compound	symmetry	system	method	isotropic part of the surface stress tensor (positive for tension) [N/m]
CaSb2	#11	(001) face, terminated by Sb over Ca	r2SCAN+rVV10	-1.1
sulvanite Cu3NbTe4	P-43m	(100) surface, ending in half a plane of Cu over 2 Te	r2SCAN+rVV10	0.0
Al4Ti3C6	#166	(10-14) face, terminated by a half layer of Ti over Al and 2 C	r2SCAN	0.7
Cr2Te3	#163	(10-11) face, terminated by a half layer of Cr over Te	r2SCAN	0.1
In5Ba6N	#167	(0001) face, terminated by a half layer of In over 3 Ba	r2SCAN	0.1
NbGaCa4O8	#14	(10-1) face, terminated by Ca over O	r2SCAN	0.8
Pd5SnP	P4/mmm	(001) surface, ending in half a plane of P over 2 Pd	r2SCAN	0.9
Cu3O2	#166	(01-12) face, terminated by a half layer of Cu over O	r2SCAN	0.1